Bi2 Cs3 K2 Rb1 in P3m1 was studied in HSE06, where its calculated least direct gap equals 0.58 eV, its calculated band gap with spin-orbit coupling equals 0.08 eV and its calculated least direct gap with spin-orbit coupling equals 0.08 eV.
Mo3 O8 Sc1 Zn1 in Cc was studied in HSE06, where its calculated least direct gap equals 1.61 eV.
Within HSE06, B4 Co1 F3 K1 O6 in P21/c is found to have a calculated least direct gap of 5.09 eV.
Within HSE06, Ca2 N4 Na1 Tc1 in Pmn21 is found to have a calculated least direct gap of 3.29 eV and a calculated band gap with spin-orbit coupling of 3.18 eV.